Simulation summary

When TaSi₂ (101̄0) deposited on V₂O₅ (001) is calculated with r2SCAN+rVV10, the shortest distance across is 1.66 Å and the interface dipole is -3.45 eV. We ran r2SCAN+rVV10 on Hf₃Al₃C₅ (0001) deposited on TlBiTe₂ (0001) and found that its shortest distance across is 2.62 Å and its interface dipole is -0.577 eV. When SrTl (100) deposited on tetragonal ZrO₂ (100), fit 2 is calculated with r2SCAN+rVV10, the shortest distance across is 2.36 Å and the interface dipole is 0.596 eV. When P-3m1 HfSe2(0001) on P63mc CdS(11-20) is calculated with r2SCAN+rVV10, the work of separation is 0.248 J/m², the shortest distance across is 3.44 Å and the interface dipole is -0.264 eV. When NaCl (100) contacted by FeB (210) is calculated with r2SCAN+rVV10 with HSE06 band edges (remark: this method failed a lab check: a barrier's change between two metals on one substrate), the electron barrier is 2.96 eV and the hole barrier is 3.73 eV. We ran HSE06 with spin–orbit coupling on the interface of GaP with Al₀.₃₇₅Ga₀.₆₂₅As₀.₃₇₅P₀.₆₂₅, (001) orientation, at the in-plane lattice constant of GaP and found that its electron barrier from the first layer into the second is -0.219 eV, its hole barrier from the first layer into the second is -0.0877 eV, its calculated first layer's gap is 2.22 eV and its calculated second layer's gap is 1.91 eV. When P63/mmc AgCoO2(0001) on Pnnm OsSb2(010) is calculated with r2SCAN+rVV10, the work of separation is 1.68 J/m², the shortest distance across is 2.65 Å and the interface dipole is -0.294 eV. We ran r2SCAN+rVV10 on cubic CdSe (100) deposited on AcOBr (001) and found that its work of separation is 0.484 J/m², its shortest distance across is 3.01 Å and its interface dipole is -0.0643 eV. When CdSnP₂ (100) contacted by NiSb (101̄1) is calculated with r2SCAN+rVV10 with HSE06 band edges (remark: this method failed a lab check: a barrier's change between two metals on one substrate), the electron barrier is 0.421 eV and the hole barrier is 0.778 eV. We ran r2SCAN+rVV10 on rhombohedral Al₂O₃ (0001) deposited on AlInP₂ (100) [zincblende (110)] and found that its work of separation is 1.25 J/m², its shortest distance across is 1.70 Å and its interface dipole is -1.31 eV. We ran r2SCAN+rVV10 on BaAg₅ (0001) deposited on cubic C (111) and found that its shortest distance across is 2.23 Å. When Sr₃Ti₂O₇ (001) with a hexagonal MoS₂ (0001) overlayer is calculated with r2SCAN+rVV10 with HSE06 band edges, the valence offset (film less substrate) is -0.331 eV and the conduction offset (film less substrate) is -2.34 eV. We ran r2SCAN+rVV10 with HSE06 band edges on Ba₂HfS₄ (001) with a cubic GeTe (100) overlayer and found that its valence offset (film less substrate) is 1.98 eV and its conduction offset (film less substrate) is 0.638 eV. We ran r2SCAN+rVV10 on HfTe₂ (0001) deposited on HfSiO₄ (100) (remark: this method failed a lab check: work of separation) and found that its work of separation is 0.317 J/m². We ran r2SCAN+rVV10 on P-3m1 PdTe2(0001) on P-62m SrAs(10-10) (remark: this method failed a lab check: work of separation) and found that its work of separation is 0.996 J/m². We ran r2SCAN+rVV10 with HSE06 band edges on GaP (110) with a Si (110) overlayer and found that its valence offset (film less substrate) is 0.352 eV and its conduction offset (film less substrate) is -0.744 eV. In the lab, the interface of Si with GaP shows a valence band offset of 0.8 eV (Si's edge is the higher, no intralayer) and a conduction band offset of 0.33 eV (in size, (110) face, amorphous or crystalline Si on GaP(110), photoemission).